Computed values

1. low-cristobalite SiO2 (101) facet terminated by single silanols at 4.9/nm², Cl atom (in CHCl3MoO2; bonded to Mo; Cl-Mo 2.29 Å; one of 2 alike) of the adsorbed product of the step O-MoCl4* + HCOOH → O-MoCl3(O2CH)* + HCl (earlier: MoCl5 binds at O-H and loses Cl as HCl), coverage 0.61 per nm²: PBEsol ΔSCF on r2SCAN+rVV10 geometries (remark: not checked against measurements; the product may have lower forms) Cl 2p3/2 core-level shift (CLS) from the line of Cl bound to H in gas-phase HCl -2.55 eV